Q: What does r2SCAN+rVV10 give for the reaction GeH3SiH3(g) + H* → GeH3* + SiH4(g) (exchange with a surface group; the molecule's Ge atom gives one of its own H atoms to the leaving group, and takes the surface's) at a surface Ge atom on Ge(110) surface with H termination (1.36 nm² cell) (remark: not checked against measurements)?
A: The energy barrier measured from the adsorbed state is 1.46 eV, the TS energy vs. separated reactants is 1.22 eV, the reverse activation barrier measured from the adsorbed final state is 1.72 eV and the effective energy barrier including the desorption step (largest climb from any state to any later state) is 1.46 eV.